## CaScTiPt<sub>2</sub> (I-4m2), (100) surface plane, film thickness 10.9 Å
HISS results
E<sub>vac</sub> − E<sub>F</sub>: 3.31 eV

## Mn<sub>3</sub>Fe<sub>2</sub>Pd<sub>2</sub>Ni<sub>3</sub> (P4mm)
PET-OMat-S (machine-learned potential) results
second-order elastic constant C<sub>44</sub>: 96.02 GPa
ν<sub>VRH</sub>: 0.324

## NiBi<sub>2</sub>O<sub>6</sub> (Pnnm), neutral Ni vacancy (V<sub>Ni</sub>), 36-atom host supercell
DFT-LDA results
near-Fermi-level density of states (DOS, window half-width ≈ 0.4 eV): 0.269 states/eV per atom

## GaAlAs<sub>2</sub> (Imm2), (100) surface plane, film thickness 3.7 Å
DFT-LDA results
remark: doubtful
near-Fermi-level density of states (DOS, window half-width ≈ 0.2 eV): 0.360 states/eV per atom

## InMnI3 (C2/m), (001) surface, 10.6 Å film
DFT (PBEsol) results
remark: not the ground state
net spin moment: 1.00 Bohr magnetons per atom

## PtCu<sub>6</sub> (R-3m), (10-11) surface plane, film thickness 3.5 Å
r2SCAN+D3(BJ) results
E<sub>vac</sub> − E<sub>F</sub>: 4.50 eV

## La<sub>2</sub>MnCo<sub>3</sub>As<sub>4</sub> (P-4m2), Ge substituting for As (Ge<sub>As</sub>) (site 2 of 3), 1 out of 16
MACE-MPA-0 (machine-learned potential) results
remark: not the ground state
energy of substitution: 0.51 eV

## Mg3CdZn4S8 (Cm), Sb substituting for Mg (site 2 of 3), 1 in 6
rev-vdW-DF2 results
remark: doubtful: the moment doesn't fit the electron count, so bands are partly filled on this k-mesh
total magnetic moment per cell: 0.778 Bohr magnetons
largest local spin magnetic moment μ<sub>spin</sub>: 0.217 Bohr magnetons

## NbWMoSe6 (Cm), sheet, 1 layer
PBEsol+DMFT results
largest local d moment surviving at long times in the paramagnet: 0.261 Bohr magnetons
largest instantaneous d-electron local moment: 1.706 Bohr magnetons
quasi-particle mass in units of the bare band mass: 1.121

## CaIr<sub>2</sub>Al<sub>9</sub> (P6/mmm), Cu substituting for Ir (Cu<sub>Ir</sub>), doped with 16.7% copper
HISS results
near-Fermi-level density of states (DOS, window half-width ≈ 0.4 eV): 0.195 states/eV per atom

## MgBe2Se3 (Cc)
MACE-MPA-0 (machine-learned potential) results
formation energy per atom: -0.91 eV atom⁻¹

## RuPd2NiGe2 (P42/nmc)
DFT-LDA results
near-Fermi-level density of states (DOS, window half-width ≈ 0.4 eV): 0.776 states/eV per atom